| formula | space group | method | remark | average electron effective mass [m0] |
|---|---|---|---|---|
| AuAgCs2Cl5F | Fmm2, orthorhombic | DFT-HSE06 | doubtful: two programs disagree under PBEsol | 1.21 |